DFT results

crystal	system	method	remark	reaction energy for dissociation into adsorbed fragments of 4 and 2 atoms [eV]
adsorbed Ir cluster of 6 atoms on alpha-cristobalite SiO₂ (101) having 4.9 NH₂ sites per nm²	best structure from the search, no reaction with the substrate	DFT-PBEsol	the same calculation in r2SCAN+rVV10 missed its lab check; may include a change of the surface itself; includes a change of depth between the clusters; rests on an intact structure that is metastable against reacting with the surface; the program warned about an electronic state; the surface is metastable, as it has a lower form	3.47